compound, system, functional, remark, result
nitrogen on the oxygen site near the interface of a-Al2O3 on a-InGaZn4O7, "1.0 Å from interface 1 in a-InGaZn4O7, coordinated by 1 Al, 2 Ga and 1 Zn", HISS, one site in one model; a metastable level in HSE06; includes a wider rearrangement of the stack; not converged with the cell's size; the same calculation in HSE06 missed its lab check, transition level above valence band of amorphous InGaZn4O7 (+4/+3) 1.26 eV
near-interface C_O plus H in an a-HfO2/a-InGaZn4O7 stack, 0.2 Å from interface 1 on the amorphous HfO2 side, r2SCAN meta-GGA, one site in one model; one charge is only metastable; the glass itself may hold the carrier; its depth differs with its charge; the same calculation in HSE06 missed its lab check, transition level above valence band of amorphous InGaZn4O7 (0/-1) 1.33 eV